amorphous InGaZnO4 of low density (5.53 g/cm³), O atom (bonded to 5 Zn; 3.41 Å from the defect) at interstitial H (charge +1; as a hydroxyl; nearest metals Zn at 2.5 Å, In at 2.6 Å, Zn at 2.6 Å, Ga at 2.7 Å and Zn at 2.9 Å) | r²SCAN (remark: such values missed their lab check; a learned potential made the glass; the structure isn't a minimum in HSE06; includes a lasting rearrangement of the glass) | ¹⁷O QCC (C_Q) 2.30 MHz | EFG tensor asymmetry 0.39
model SiOCH: methylated a-SiO2, 2.8 Si-CH3 nm⁻², 1.4 OH nm⁻², reaction O-H* + Ru(dmbd)(CO)3 → O-Ru(CO)3(dmbd·H)* (Ru(dmbd)(CO)3 = tricarbonyl(2,3-dimethylbutadiene)ruthenium) at a full inhibitor layer of (dimethylamino)trimethylsilane (bound by SiMe3(NMe2) + H* → SiC3H9* + C2H7N; 0.7 per nm²), lateral cell area: 1.45 nm² | r²SCAN+rVV10 (remark: not checked against measurements; an unconfirmed saddle; one patch of a glass that a learned potential made; the slab may have a lower form) | transition-state energy referenced to the reactants at infinite separation 1.30 eV | E_a from the adsorbed state 1.91 eV | ΔE_TS = E_TS(with inhibitor) − E_TS(without inhibitor), best site on each surface 0.77 eV